Simulation summary

C (space group Fd-3m) (in tension along [111], other stresses relaxed) was studied in DFT (r2SCAN), where its spacing of the C-C neighbours stretched most by the load at 12.5% strain in tension equals 1.790 Å, its spacing of the C-C neighbours stretched most by the load at 13.8% strain in tension equals 1.826 Å and its spacing of the C-C neighbours stretched most by the load at 15% strain in tension equals 1.886 Å.